- cubic NbC (niobium(IV) carbide) (Fm3̄m), [100] tensile deformation with full transverse and shear relaxation: r2SCAN initial modulus of elasticity 637 GPa
- wurtzite AlN alloyed with Ga and Gd at 12.5% and 12.5% of the cation sites, respectively, zero stress, single Al₃₆Ga₆Gd₆N₄₈ SQS, homogeneous polarization switching via the nonpolar h-BN-like phase: r2SCAN+rVV10 (remark: 4f levels left out) transition-state volume per cation 21.74 Å3, axial ratio c/a at the transition state 1.290, theoretical energy gap (at the transition state) 2.6 eV
- amorphous In-Ga oxide (In:Ga = 1:2), O atom (of a hydroxyl; neighbours Ga at 1.86 Å (which has 4 O), In at 2.26 Å (5 O); H at 0.986 Å; 0.99 Å from the defect) at interstitial H (charge -1; as a hydroxyl; nearest metals Ga at 2.4 Å, In at 2.7 Å, Ga at 2.8 Å, Ga at 3.1 Å and Ga at 3.2 Å): LAK ΔSCF on r2SCAN geometries (remark: a learned potential made the glass; metals trap two of the electrons, and in HSE06 such forms are almost never as stable as charge +1; includes a lasting rearrangement of the glass; without the cell's charged background, about 0.2 eV higher per unit of positive charge) O 1s core-level shift (CLS) from the mean O binding energy in the pristine film 0.76 eV
- alpha-quartz silicon dioxide (P3₂21), Ir at an interstitial site, charge +2, spin 1/2, about C1 symmetry, nucleus: Ir with 5 O at 2.01 to 2.47 Å, part of the defect and with the most spin: HSE06 (remark: transition-metal guests' couplings missed their lab check; the orbital term is left out, and may be large; the isotropic part lacks core polarization; in a test radical the isotropic part was over 25% off the all-electron value) anisotropic ¹⁹³Ir hyperfine constant b (A∥ = a + 2b) 16.5 MHz